Calculated properties

crystal, case, method, in-plane transverse strain [%]
Sn2GeMgO4, "sheet, +1.6% uniaxial strain along a shortest lattice vector", PBEsol, -1.429